{"formula": "NiCo₃", "sg": "Pm3̄m", "xc": "r2SCAN meta-GGA", "D(E) averaged from about 0.4 eV below to about 0.4 eV above E_F [states/eV per atom]": 0.847, "spin polarisation in the vicinity of the Fermi level [%]": -70.89, "maximum site-projected spin moment [μB]": 1.924}